- TaSn3SSe7 (space group P3m1, #156): r2SCAN+D3(BJ) a 3.723 Å, cell length c 24.77 Å
- MgSc2Hf (space group P4/mmm, #123), (110) face, 11.3 Å film: WC theoretical VBM–CBM gap 0.00 eV
- BaAuIn3 (space group I4mm): DFT-r2SCAN a 4.800 Å, cell length c 12.10 Å
- ZrTaIr2Si2 (space group P21/m), Ge substituting for Si (9-fold site), 1 in 8: r2SCAN+D3(BJ)-ATM+SOC (remark: doubtful: it includes the strain energy of another functional's geometry) substitution energy E_sub 0.95 eV
- A15 Nb3Al: r2SCAN+rVV10 N(E) within ~0.4 eV of EF 1.182 states/eV per atom
- Ti2VSi2 (space group P4/mbm, #127): DFT-PBEsol N(E) within ~0.2 eV of EF 0.548 states/eV per atom
- La2Ir4AsP3 (space group P-4m2, #115), Ge_{As} defect, 1 in 4: AM05 (remark: doubtful: it includes the strain energy of another functional's geometry) substitution energy E_sub 0.04 eV
- HfZr3Se6Te2 (space group P3m1, #156), Bi_{Se} defect (site 2 of 6), 1 in 18: HSE06+D3(BJ) (remark: doubtful: it includes the strain energy of another functional's geometry) substitution energy E_sub 2.91 eV
- CsAgCdTe2 (space group I-4m2): DFT-PBEsol lowest optical phonon frequency at Γ (imaginary shown as negative) 25.86 cm⁻¹
- Na6S2O9 (space group I4/mmm, #139): DFT-PBEsol theoretical largest spacing between adjacent energy levels near the Fermi level 3.097 eV, theoretical gap between the highest occupied and lowest unoccupied levels 3.097 eV
- Mo2VSe5Te (space group Cm, #8), nanosheet, 1 layer: HSE12s (remark: doubtful: this k-mesh is coarse for a metal) ionization potential (IP) 5.86 eV
- RuTlF6 (space group R-3m, #166), (11-20) face, 7.7 Å film: DFT-r2SCAN maximum local spin moment 1.808 Bohr magnetons
- TiPd4Al3 (space group R-3m), (11-20) surface, 10.9 Å film: MACE-MPA-0 (machine-learned potential) E_surf 1.21 J/m^2
- Ta3W4N7 (space group P-6m2, #187), Sn_{W} defect (site 1 of 2), 25% Sn: DFT-r2SCAN a 2.931 Å, cell length c 21.13 Å, doped-site bond distance d_avg, averaged over the 6 nearest neighbours 2.693 Å, lattice volume change on a per-atom basis 7.662 %
- Ag8Al (space group I4/mmm, #139), (100) face, 12.8 Å film: DFT-r2SCAN (remark: doubtful) N(E) within ~0.2 eV of EF 0.276 states/eV per atom
- Mg2FeCo3 (space group R-3m, #166), Ga_{Co} defect, 1 in 12: PBEsol+DMFT largest screened d-shell local moment in the paramagnetic phase 1.970 Bohr magnetons, largest instantaneous d-shell moment m_inst 2.384 Bohr magnetons
- Sb2Se2Te (space group C2/m, #12): HSE06+D3(BJ) theoretical VBM–CBM gap 0.72 eV
- CrB-type YGe (space group Cmcm), (100) surface, 8.5 Å film: DFT-PBEsol E_vac − EF 3.82 eV
- WN2 (space group Fd-3m, #227): DFT-HSE06 theoretical largest spacing between adjacent energy levels near the Fermi level 1.421 eV, theoretical gap between the highest occupied and lowest unoccupied levels 1.421 eV
- BaSrTl4O4 (space group P2/m, #10): r2SCAN0 theoretical VBM–CBM gap 2.97 eV
- Sc2Se3, Pb_{Sc} defect in a sheet, 1 in 14: DFT-PBEsol total spin magnetic moment of the cell 1 Bohr magnetons, maximum local spin moment 0.130 Bohr magnetons
- Ti2RhC (space group R-3m, #166), (11-20) face, 5.9 Å film: HSE12 N(E) within ~0.2 eV of EF 0.279 states/eV per atom
- Al4PAsSb2 (space group Amm2, #38): PET-OMat-S (machine-learned potential) Debye temperature from elastic constants 340.2 K
- Ca2TaPt3Si4 (space group P-4m2): vdW-DF-cx N(E) within ~0.4 eV of EF 0.410 states/eV per atom